{"formula": "densified vitreous SiO2", "case": "reaction Si-O + H2O → Si-OH + H-O of one molecule with one Si-O bond, at one 1.62 Å bond picked as typical, with the attacked Si bonded to 4 O, and the leaving O to 2 Si at an angle of 137° to the bond", "xc": "PBE0-D3(BJ) on r2SCAN+rVV10 geometries", "remark": "the glass is a bond-switching model; the attacked bond doesn't fully break", "calculated transition-state band gap at Γ [eV]": 7.50, "calculated Γ-point band gap of the product supercell [eV]": 8.05}
{"formula": "borophosphosilicate glass with three B and two P to 14 Si (modelled as Si28B6P4O75)", "case": "reaction P-O + H2 → P-H + H-O of one molecule with one P-O bond, at one 1.58 Å bond picked for a low transition state, with the attacked P bonded to 4 O, and the leaving O to 1 P and 1 Si at an angle of 122° to the bond", "xc": "PBE0-D3(BJ) on r2SCAN+rVV10 geometries", "remark": "the glass is a bond-switching model; the highest of 3 saddles; the H passes by way of another atom; a higher saddle may lie on the way", "calculated transition-state band gap at Γ [eV]": 7.54}
{"formula": "hydrogenated amorphous silicon, with 10% H (modelled as H12Si108)", "case": "reaction Si-Si + HF → Si-F + H-Si of one molecule with one Si-Si bond, at one 2.45 Å bond picked for a low transition state, with the attacked Si bonded to 4 Si, and the leaving Si to 4 Si at angles of 102°, 114° and 118° to the bond", "xc": "PBE0-D3(BJ) on r2SCAN+rVV10 geometries", "remark": "a learned potential made the glass; the highest of 4 saddles; a higher saddle may lie on the way", "calculated transition-state band gap at Γ [eV]": 2.17}
{"formula": "amorphous porous organosilicate (SiCOH) with a 2:3 molar ratio of methyl groups to silicon (Si27C18O45H54 structural model)", "case": "reaction Si-CH3 + H2 → Si-H + CH4 of one molecule with one Si-CH3 bond, at one 1.84 Å bond picked for a low transition state, with the attacked Si bonded to 3 O and 1 C, and the leaving C to 3 H and 1 Si at angles of 110°, 111° and 111° to the bond", "xc": "r2SCAN+rVV10", "remark": "the glass is a bond-switching model", "calculated electronic gap of the cell at k = 0 before the gas molecule enters [eV]": 6.22, "calculated Γ–Γ gap of the periodic cell at the reactant-complex geometry [eV]": 6.27, "calculated transition-state band gap at Γ [eV]": 4.87, "calculated Γ-point band gap of the product supercell [eV]": 6.29}
{"formula": "Si44N62H26 supercell representing amorphous SiN:H with 20 at% H", "case": "reaction Si-H + H2O → Si-OH + H2 of one molecule with one Si-H bond, at one 1.49 Å bond picked for a low transition state, with the attacked Si bonded to 1 H and 3 N, and the leaving H to 1 Si", "xc": "r2SCAN+rVV10", "remark": "the glass is a bond-switching model", "calculated electronic gap of the cell at k = 0 before the gas molecule enters [eV]": 4.42, "calculated Γ–Γ gap of the periodic cell at the reactant-complex geometry [eV]": 4.39, "calculated transition-state band gap at Γ [eV]": 4.41, "calculated Γ-point band gap of the product supercell [eV]": 4.35}
{"formula": "hydrogenated amorphous silicon carbonitride (SiCN:H) with 39% H (modelled as Si36N22C28H54)", "case": "reaction Si-CH3 + HF → Si-F + CH4 of one molecule with one Si-CH3 bond, at one 1.87 Å bond picked as typical, with the attacked Si bonded to 1 H and 3 C, and the leaving C to 3 H and 1 Si at angles of 105°, 113° and 114° to the bond", "xc": "PBE0-D3(BJ) on r2SCAN+rVV10 geometries", "remark": "the glass is a bond-switching model", "calculated electronic gap of the cell at k = 0 before the gas molecule enters [eV]": 5.46, "calculated Γ–Γ gap of the periodic cell at the reactant-complex geometry [eV]": 5.60, "calculated transition-state band gap at Γ [eV]": 5.41, "calculated Γ-point band gap of the product supercell [eV]": 5.47}
{"formula": "Si40C44H60 model of a-SiC:H at 42 at% H", "case": "reaction Si-H + HF → Si-F + H2 of one molecule with one Si-H bond, at one 1.5 Å bond picked for a low product, with the attacked Si bonded to 1 H and 3 C, and the leaving H to 1 Si", "xc": "PBE0-D3(BJ) on r2SCAN+rVV10 geometries", "remark": "the glass is a bond-switching model", "calculated electronic gap of the cell at k = 0 before the gas molecule enters [eV]": 4.32, "calculated Γ–Γ gap of the periodic cell at the reactant-complex geometry [eV]": 4.32, "calculated transition-state band gap at Γ [eV]": 4.35, "calculated Γ-point band gap of the product supercell [eV]": 4.34}
{"formula": "organosilicate glass (SiCOH) with 25% of the bridging O atoms replaced by CH2 (Si32C16O48H32 supercell)", "case": "reaction Si-O + HBr → Si-Br + H-O of one molecule with one Si-O bond, at one 1.6 Å bond picked as typical, with the attacked Si bonded to 4 O, and the leaving O to 2 Si at an angle of 158° to the bond", "xc": "PBE0-D3(BJ) on r2SCAN+rVV10 geometries", "remark": "the glass is a bond-switching model; the attacked bond doesn't fully break", "calculated transition-state band gap at Γ [eV]": 5.18, "calculated Γ-point band gap of the product supercell [eV]": 6.43}